First-principles data

HSE06 hybrid DFT predicts that a B dopant on a Si site next to a C dopant on a N site (BSi–CN) in β-silicon nitride (charge +1, spin 1/2, on the N site with 3 Si at a mean 1.73 Å, about C1 symmetry, nucleus: B with 3 N at 1.47 to 1.50 Å, part of the defect, 2.72 Å from the atom with the most spin) has a quadrupole coupling eQVzz/h of ¹¹B of 3.40 MHz, a field-gradient asymmetry η of 0.07, a net spin on the atom (in its Voronoi cell) of 0.011 electrons and a net p spin on the atom (in its PAW sphere) of -0.003 electrons.